Computed values

CF$_{2}$ on Si-CH$_{3}$-terminated α-cristobalite SiO$_{2}$(101) (4.9 Si-CH$_{3}$ per nm²), coverage 0.61 per nm², intact
functional: rev-vdW-DF2//r2SCAN+rVV10
remark: not checked against measurements; at best metastable, as a reacted form is lower in r2SCAN+rVV10
energy of adsorption, negative when adsorption is favorable: -0.14 eV

amorphous InGaZnO$_{4}$ quenched at 3 K/ps, O atom (bonded to 2 Ga and 1 Zn at 1.84 to 1.95 Å), defect-free, quenched sample 5
functional: r2SCAN with semicore states
remark: such values missed their lab check; a learned potential made the glass
C_Q (e²qQ/h) of ¹⁷O: 5.86 MHz